First-principles data

Ca<sub>4</sub>Ga<sub>2</sub>Sn<sub>5</sub> in P2/m by r2SCAN -> number of 5p electrons per tin atom in filled states 3.2, normalized first moment of the occupied Sn 5p projected density of states about E<sub>F</sub> -2.41 eV
AlIn<sub>2</sub>Y<sub>2</sub> in C2/m by r2SCAN -> number of 4d electrons per yttrium atom in filled states 2.0, normalized first moment of the occupied Y 4d projected density of states about E<sub>F</sub> -1.64 eV, number of 5s electrons per indium atom in filled states 1.1, normalized first moment of the occupied In 5s projected density of states about E<sub>F</sub> -5.95 eV, number of 5p electrons per indium atom in filled states 2.3, normalized first moment of the occupied In 5p projected density of states about E<sub>F</sub> -2.38 eV